Simulation summary

SevenNet-l3i5 (machine-learned potential) gives RuCuGa$_2$ in P4/mmm, tetragonal (remark: doubtful: it relaxed to a cell whose proportions differ from the given one's by over 8%) an elastic tensor component C$_{44}$ of 18.23 GPa, a VRH Poisson's ratio of 0.425, a longitudinal sound velocity v$_l$ (polycrystalline) of 3.852 km/s, a shear sound speed (polycrystalline) of 1.387 km/s and an elastic Debye temperature θ$_D$ of 193.8 K. r²SCAN predicts that Ga substituting for Si in MgCu2SiTe4 in I-42m (1 in 4) has an energy of substitution of -0.67 eV. r²SCAN predicts that Li substituting for Ag in BaAgTeF in P4/nmm, tetragonal (1 in 8) has an energy of substitution of -1.64 eV. PET-MAD-S 1.6 (machine-learned potential) gives MgIrP in P2$_1$/c, monoclinic a V/N of 15.3 Å³/atom. r²SCAN predicts that the (11-20) surface of HfZrAsP in R3m (5.5 Å film) has a ⟨d$_{NN}$⟩ of 2.541 Å, a slab thickness between the outermost nuclei of 4.009 Å and a smallest interatomic separation of 2.438 Å. MS-PBEl gives the (010) Sc$_3$NiZn$_2$ surface in Cmmm, orthorhombic (20.6 Å film) a work function Φ of 3.80 eV. GGA-PBEsol predicts that neutral interstitial H in ScHf$_3$N$_2$ in P$\bar{3}$m1, trigonal (36-atom cell) has an average DOS within approximately ±0.4 eV of the Fermi level of 0.679 states/eV per atom. r²SCAN predicts that the potassium gold chloride KAuCl2 in No. 194 has an average electron effective mass of 0.70 m₀.